PBE0-D3(BJ)//ωB97X-D3(BJ) run on gas-phase dissociative ionization e⁻ + Si(NMe2)2(OEt) → Si(NMe2)2⁺ + OEt + 2 e⁻ (remark: not checked against measurements; a structure keeps a stray imaginary mode) finished: thermochemical threshold E_th(0 K) = 10.18 eV
ωB97M-V//ωB97X-D3(BJ) run on the gas-phase dissociative electron attachment e⁻ + Ni(CO)3(SMe2) → Ni(CO)2(SMe2)⁻ + CO (remark: not checked against measurements; the double hybrid and the other functionals disagree) finished: thermochemical threshold E_th(0 K) = 0.89 eV
ωB97M-V//ωB97X-D3(BJ) run on gas-phase dissociative electron attachment e⁻ + Hf(OMe)4(PH3) → Hf(OMe)4⁻ + PH3 (remark: not checked against measurements) finished: thermochemical threshold E_th(0 K) = 0.86 eV
ωB97M-V//ωB97X-D3(BJ) run on the gas-phase dissociative electron attachment e⁻ + Al(vinyl)Cl2 → AlCl2 + C2H3⁻ (remark: not checked against measurements) finished: thermochemical threshold E_th(0 K) = 3.30 eV
B2GP-PLYP-D3(BJ)//ωB97X-D3(BJ) run on gas-phase dipolar dissociation e⁻ + Zn(NH₂) → Zn⁺ + NH₂⁻ + e⁻ (remark: not checked against measurements) finished: thermochemical threshold E_th(0 K) = 9.67 eV
CCSD(T)//ωB97X-D3(BJ) run on electron-induced dipolar dissociation of gaseous CH₂=CF into F⁻ and CH₂C⁺, parent molecule: 1-fluorovinyl radical (remark: not checked against measurements) finished: thermochemical threshold E_th(0 K) = 11.81 eV
ωB97M-V//ωB97X-D3(BJ) run on O⁻ formation from gaseous PtO₃ by electron-induced ion-pair dissociation, leaving PtO₂⁺ (remark: not checked against measurements; unsure, as CCSD(T) disagrees; the double hybrid and the other functionals disagree; spin-contaminated) finished: thermochemical threshold E_th(0 K) = 12.18 eV
r2SCAN-D4//ωB97X-D3(BJ) run on gas-phase dissociative electron attachment e⁻ + SiMe3(OMe) → SiMe3 + OCH3⁻ (remark: not checked against measurements) finished: thermochemical threshold E_th(0 K) = 3.31 eV
PBE0-D3(BJ)//ωB97X-D3(BJ) run on gas-phase electron–AlFBr₂ collision process yielding the AlBr₂⁺ fragment ion, a neutral F atom and 2 free electrons (remark: not checked against measurements) finished: thermochemical threshold E_th(0 K) = 13.90 eV
B2GP-PLYP-D3(BJ)//ωB97X-D3(BJ) run on gas-phase ion-pair formation e⁻ + CuH(vtms) → CuH⁻ + SiMe3(vinyl)⁺ + e⁻, vtms: vinyltrimethylsilane (remark: not checked against measurements) finished: thermochemical threshold E_th(0 K) = 10.16 eV
B2GP-PLYP-D3(BJ)//ωB97X-D3(BJ) run on fragmentation of gaseous PH(OH) into PH and OH⁻ upon electron capture (remark: not checked against measurements) finished: thermochemical threshold E_th(0 K) = 2.01 eV
PBE0-D3(BJ)//ωB97X-D3(BJ) run on gas-phase dissociative ionization e⁻ + BHMe → BH⁺ + CH3 + 2 e⁻ (remark: not checked against measurements) finished: thermochemical threshold E_th(0 K) = 13.42 eV
ωB97M-V//ωB97X-D3(BJ) run on gas-phase dissociative electron attachment e⁻ + SiMe3(SMe) → SiMe2(SMe) + CH3⁻ (remark: not checked against measurements) finished: thermochemical threshold E_th(0 K) = 3.88 eV
PBE0-D3(BJ)//ωB97X-D3(BJ) run on the gas-phase dissociative ionization e⁻ + SnMe3(OH) → SnMe2(OH)⁺ + CH3 + 2 e⁻ (remark: not checked against measurements) finished: thermochemical threshold E_th(0 K) = 9.43 eV
PBE0-D3(BJ)//ωB97X-D3(BJ) run on gas-phase ion-pair formation e⁻ + La(OMe) → La⁺ + OCH3⁻ + e⁻ (remark: not checked against measurements; an atom's spin-orbit lowering may be too small) finished: thermochemical threshold E_th(0 K) = 8.85 eV
PBE0-D3(BJ)//ωB97X-D3(BJ) run on IrS + S⁺ + 2e⁻ channel in the electron ionization of gas-phase IrS₂ (remark: not checked against measurements) finished: thermochemical threshold E_th(0 K) = 14.49 eV
r2SCAN-D4//ωB97X-D3(BJ) run on gas-phase dissociative ionization e⁻ + GeMe3(NHtBu) → GeMe3 + NHtBu⁺ (rearranged) + 2 e⁻ (remark: not checked against measurements) finished: thermochemical threshold E_th(0 K) = 8.28 eV
CCSD(T)//ωB97X-D3(BJ) run on the gas-phase dissociative electron attachment e⁻ + IrClBr2 → IrClBr⁻ + Br (remark: not checked against measurements) finished: thermochemical threshold E_th(0 K) = -1.13 eV
PBE0-D3(BJ)//ωB97X-D3(BJ) run on gas-phase dissociative ionization e⁻ + NEt → CH3CHN + H⁺ + 2 e⁻, parent molecule: ethylnitrene (remark: not checked against measurements) finished: thermochemical threshold E_th(0 K) = 14.96 eV
B2GP-PLYP-D3(BJ)//ωB97X-D3(BJ) run on H⁻ formation from gaseous TeH(NCO) by electron-induced ion-pair dissociation, leaving Te(NCO)⁺ (remark: not checked against measurements) finished: thermochemical threshold E_th(0 K) = 10.64 eV
CCSD(T)//ωB97X-D3(BJ) run on gas-phase dissociative electron attachment e⁻ + SiMe2(SiMe3) → SiMe2 + SiMe3⁻ (remark: not checked against measurements) finished: thermochemical threshold E_th(0 K) = 1.44 eV
ωB97M-V//ωB97X-D3(BJ) run on gas-phase dissociative electron attachment e⁻ + Ir(thd)(CO) → Ir(thd)⁻ + CO, thd: 2,2,6,6-tetramethyl-3,5-heptanedionato (remark: not checked against measurements; far from the other functionals; a ground state's spin is unsure) finished: thermochemical threshold E_th(0 K) = 2.29 eV
B2GP-PLYP-D3(BJ)//ωB97X-D3(BJ) run on the gas-phase dissociative ionization e⁻ + FeCpCl(CO) → FeCl(CO)⁺ + Cp + 2 e⁻ (remark: not checked against measurements; a ground state's spin is unsure) finished: thermochemical threshold E_th(0 K) = 10.63 eV
B2GP-PLYP-D3(BJ)//ωB97X-D3(BJ) run on GeCl₃(NH₃) + Cl⁺ + 2e⁻ channel in the electron ionization of gas-phase GeCl₄(NH₃) (remark: not checked against measurements) finished: thermochemical threshold E_th(0 K) = 16.25 eV